{"formula": "clean (001) surface of germanium with 2×1 periodicity", "case": "reaction SbH3(g) → SbH2* + H* (dissociative adsorption) at neighbouring atoms of two dimers in one row (bare Ge and bare Ge), surface cell area 2.56 nm²", "xc": "r2SCAN+rVV10", "d(Sb–Ge) at the TS (bond formed) [Å]": 2.65, "d(H–Ge) at the TS (bond formed) [Å]": 1.97, "TS bond length of the Sb–H bond that is cleaved [Å]": 1.91, "lower bound on the imaginary frequency of the transition state [cm⁻¹]": 627}